Calculations on Ga₂Al₈P₄Sb₅As (C2) with B3LYP (remark: doubtful: it includes the strain energy of another functional's geometry) yield a mixing enthalpy with respect to Imm2 GaAl₄P₂As₃ and Imm2 GaAl₄P₂Sb₃ of 12.27 meV per atom.